DFT results

LAK on r²SCAN geometries run on non-crystalline InGaZnO₄, O atom (bonded to 1 In and 2 Ga; 2.84 Å from the defect) at an O vacancy (charge 0; the missing O was bonded to 2 In and 1 Ga; nearest metals In at 1.4 Å, Ga at 1.7 Å, In at 2.2 Å, Ga at 3.7 Å and Ga at 3.7 Å) (remark: such values missed their lab check; a learned potential made the glass) finished: ¹⁷O quadrupolar coupling constant C_Q = 6.58 MHz